We ran r²SCAN on YTaCo<sub>4</sub>B<sub>4</sub> (P4/mmm) and found that its mean Bader charge (Y) is 1.75 e, its mean Bader charge (Ta) is 1.71 e, its mean Bader charge (Co) is -0.23 e and its mean Bader charge (B) is -0.63 e.